crystal	case	method	remark	C_Q(⁶⁷Zn) [MHz]	EFG asymmetry parameter η
amorphous InGaZnO4	Zn atom (bonded to 4 O; 3.01 Å from the defect) at an O vacancy holding two H (charge 0; as one H on metal and a hydroxyl; the missing O was bonded to 3 In; nearest metals In at 2.0 Å, In at 2.1 Å, In at 2.3 Å, Zn at 3.0 Å and Zn at 3.2 Å)	r²SCAN	such values missed their lab check; a learned potential made the glass; it may ionize in a larger cell; includes a lasting rearrangement of the glass	29.5	0.51